Computed values

- ZrPtS2Se2 (Pm): r²SCAN+D3(BJ) E_f -1.01 eV per atom
- YSc2In2N5 (C2/m), (110) surface, 9.4 Å film: GGA-PBE mean nearest-neighbour distance 2.151 angstrom, z_max − z_min of the slab's atomic positions 8.816 angstrom, closest atom–atom distance 1.967 angstrom
- RuCuBC (Amm2, no. 38), (010) facet, 7.0 Å thick film: rev-vdW-DF2 (remark: doubtful: it includes the strain energy of another functional's geometry) E_surf 2.00 J/m^2
- Ge₂BiSbTe₅ (Cm, no. 8): MACE-MPA-0 (machine-learned potential) atomic volume 33.2 Å3/atom
- In (Im-3m), (110) surface, 16.2 Å film: GGA-PBEsol density of electronic states g(E) within roughly 0.2 eV on either side of the Fermi level 0.556 states/eV per atom
- GaAl4P4As (Cm), (010) surface, 3.9 Å film: GGA-PBE E_surf 0.65 J/m^2
- SnSTe (P3m1, no. 156): r²SCAN+D3(BJ) unit cell dimension a 3.881 angstrom, lattice parameter c 25.34 angstrom
- CaPbMg₄S₆O₂₄ (P3̄, no. 147): r²SCAN atomic volume 12.6 Å3/atom
- Ga₅ScN₆ (R3, no. 146), neutral N interstitial, pure-element reservoirs, 24-atom supercell: r²SCAN ΔEf 3.34 eV
- Sn₃WO₈ (Immm, no. 71): GGA-PBEsol (remark: doubtful: the cell and its end members may not have kept one structure) alloy formation enthalpy from the P42/mnm parent compounds SnO₂ and WO₂ 54.93 meV/atom
- TiMoC (P3m1, no. 156), (112̄0) facet, 6.0 Å thick film: RPBE work function Φ 2.89 eV
- B2 FeAl, (110) facet, 6.0 Å thick film: GGA-PBE (remark: doubtful: it includes the strain energy of another functional's geometry) E_surf 2.10 J/m^2
- CoNiCuPd (Pmm2, no. 25): SevenNet-l3i5 (machine-learned potential) incompressibility 181 GPa
- CdHgSTe (R3m), (11-20) surface, 4.4 Å film: GGA-PBEsol E_surf 0.16 J/m^2
- SnSb₂Te₄ (R3̄m, no. 166): LAK (remark: doubtful: it includes the strain energy of another functional's geometry) E_f -0.06 eV per atom [measured: formation enthalpy = -143.6 kJ/mol (298 K, EMF measurements)]
- TiN: PW91 density of electronic states g(E) within roughly 0.4 eV on either side of the Fermi level 0.415 states/eV per atom